Computed values

BeCN2(100) surface in I-4m2, t_film = 8.9 Å by LDA → conduction band minimum below the vacuum level 2.26 eV
ordered ZnS0.25Se0.5Te0.25(11-20) surface in R3m, t_film = 8.0 Å by rev-vdW-DF2 → conduction band minimum below the vacuum level 3.97 eV
Sr2CN2F2(11-20) surface in P-3m1, t_film = 10.0 Å by HSE06 → conduction band minimum below the vacuum level 0.92 eV
copper molybdate(110) surface in Cmcm, t_film = 14.4 Å by HSE06 → conduction band minimum below the vacuum level 4.27 eV
NiV2O6 in C2/c, (001) surface, 5.3 Å film by r²SCAN+rVV10 → conduction band minimum below the vacuum level 6.39 eV
CsBr2(110) surface in I4/mmm, t_film = 13.8 Å by MS2 → conduction band minimum below the vacuum level 3.13 eV
SrPdF6 in R-3m, (11-20) surface, 7.3 Å film by HSE06 → conduction band minimum below the vacuum level 5.81 eV
In5NAs3Sb(11-20) surface in R3m, t_film = 4.2 Å by r2SCAN → conduction band minimum below the vacuum level 3.71 eV